bare Ru(0001), band of the symmetric N-C stretch of CH3 bonded to N (mixed with the rock of CH3 bonded to N; one mode per cell) at the reacting site before the step NMe2* + H* → HNMe2 (earlier: HNMe2 dissociates at a bond to H), 1.0 nm² cell / DFT (PBEsol) (remark: such values missed their lab check in r2SCAN+rVV10) / harmonic vibrational wavenumber ν̃ 928 cm-1
monoclinic hafnia, barium–hydrogen defect pair (Ba<sub>Hf</sub>–H<sub>i</sub>), charge -3, C1 symmetry, local vibrational mode: the highest of 3 / PBEsol at r2SCAN's lattice (remark: may depend on the cell's size and k-points) / ω<sub>harm</sub> 1287 cm-1
Si2N2O in Cmc21, P on Si's site next to interstitial H, charge 0, C1 symmetry, local vibrational mode: the 2nd highest of 4, a bend or wag of H across its bond to P / DFT (r2SCAN) / ω<sub>harm</sub> 1419 cm-1 / ω<sub>harm</sub> (¹⁶O→¹⁸O, one O at 1.61 Å from defect P) 1416 cm-1
α-cristobalite SiO<sub>2</sub>(101) surface with 4.9 single silanol groups per nm², band of the torsion of CH3 bonded to N (3 modes per cell) at the reacting site after the step O-H* + HfCp(NMe2)3 → O-Hf(C5H5)(NMe2)2* + HNMe2, 1.6 nm² cell / rev-vdW-DF2 (remark: such values missed their lab check in r2SCAN+rVV10; the product may have lower forms; less sure, as it couples to atoms that were held) / intensity-weighted average harmonic wavenumber 313 cm-1
dimerized Si(100) slab (2×1 reconstruction, one terminal H per dimer atom), gain peak (mostly the C-C stretch of CH bonded to two C and Ru; the higher in wavenumber of 2 such) in the infrared difference spectrum (after less before, reacting groups only, field normal to the surface, 20 cm-1 line width) of the step Si-H* + RuCp2 → Si-Ru(C5H5)* + CpH, 1.2 nm² cell / r2SCAN+rVV10 (remark: the product may have lower forms) / harmonic vibrational wavenumber ν̃ 1370 cm-1
monoclinic HZO in Pc, No. 7, nitrogen–tantalum defect pair (NO–TaHf), polar orthorhombic phase, Hf and Zr in alternate (001) planes, charge 0, at a 4-fold site of O, C1 symmetry, local vibrational mode: the only one / DFT (r2SCAN) (remark: its lab check passed, but had no case like this; may lie within the host's longitudinal optical band) / ω<sub>harm</sub> 798 cm-1
monoclinic gallium(III) oxide, carbon interstitial defect (C<sub>i</sub>), charge +4, Cs symmetry, local vibrational mode: the 2nd highest of 4 found about its light atoms / PBEsol at r2SCAN's lattice (remark: its lab check passed, but had no case like this; further local modes may be missing) / ω<sub>harm</sub> 1358 cm-1
gallium(III) nitride, boron–magnesium defect pair (BGa–MgGa), charge -1, C1 symmetry, local vibrational mode: the highest of 8 / PBEsol at r2SCAN's lattice / ω<sub>harm</sub> 799 cm-1
Ge(110) surface with all other sites capped by H, band of the rock of SiH2 bonded to Ge and Si (mixed with the rock of SiH3 bonded to Si; one mode per cell) at the reacting site after the step Si2H6(g) → Si2H5* + H* (at two bonded surface atoms (bare Ge and bare Ge)), 1.4 nm² cell / DFT (PBEsol) (remark: the product may have lower forms; less sure, as it couples to atoms that were held) / harmonic vibrational wavenumber ν̃ 299 cm-1
β-Si<sub>3</sub>N<sub>4</sub>(0001) (NH<sub>2</sub>: 6.0 nm⁻², NH: 6.0 nm⁻²), band of the symmetric N-H stretch of weakly hydrogen-bonded NH2 bonded to Si (2 modes per cell) at the reacting site before the step N-H* + SiMe2(NMe2)2 → N-SiMe2(NMe2)* + HNMe2, 1.5 nm² cell / r2SCAN+rVV10 (remark: such values missed their lab check in r2SCAN+rVV10) / intensity-weighted average harmonic wavenumber 3498 cm-1 / harmonic wavenumber ν̃ of the deuterated analogue (D instead of H) 2529 cm-1
gaseous YI2⁺, singlet, cation of: yttrium diiodide / ωB97X-D3(BJ) / harm. freq. (mode 1/3, ascending) 43 cm-1 / harm. freq. (mode 2/3, ascending) 256 cm-1 / harm. freq. (mode 3/3, ascending) 303 cm-1
gaseous PbH3⁻, singlet, anion of: lead trihydride / ωB97X-D3(BJ) / harm. freq. (mode 1/6, ascending) 707 cm-1 / harm. freq. (mode 2/6, ascending) 707 cm-1 / harm. freq. (mode 3/6, ascending) 707 cm-1 / harm. freq. (mode 4/6, ascending) 1459 cm-1 / harm. freq. (mode 5/6, ascending) 1460 cm-1 / harm. freq. (mode 6/6, ascending) 1463 cm-1
gaseous FeOF2⁻, sextet, anion of: difluorooxoiron / ωB97X-D3(BJ) / harm. freq. (mode 1/6, ascending) 165 cm-1 / harm. freq. (mode 2/6, ascending) 166 cm-1 / harm. freq. (mode 3/6, ascending) 184 cm-1 / harm. freq. (mode 4/6, ascending) 529 cm-1 / harm. freq. (mode 5/6, ascending) 541 cm-1 / harm. freq. (mode 6/6, ascending) 848 cm-1
gaseous Zn(NCO), name: (isocyanato)zinc / ωB97X-D3(BJ) / harm. freq. (mode 1/6, ascending) 63 cm-1 / harm. freq. (mode 2/6, ascending) 438 cm-1 / harm. freq. (mode 3/6, ascending) 653 cm-1 / harm. freq. (mode 4/6, ascending) 667 cm-1 / harm. freq. (mode 5/6, ascending) 1435 cm-1 / harm. freq. (mode 6/6, ascending) 2331 cm-1
cuprite copper(I) oxide, nitrogen–nitrogen defect pair (NO–NO), charge -1, D2d symmetry, local vibrational mode: the highest of 3, 2-fold degenerate / HSE06 at r2SCAN's lattice (remark: its lab check passed, but had no case like this) / ω<sub>harm</sub> 704 cm-1
gaseous GaOF⁺, doublet, cation of: fluorooxogallium / ωB97X-D3(BJ) / harm. freq. (mode 1/4, ascending) 168 cm-1 / harm. freq. (mode 2/4, ascending) 173 cm-1 / harm. freq. (mode 3/4, ascending) 703 cm-1 / harm. freq. (mode 4/4, ascending) 892 cm-1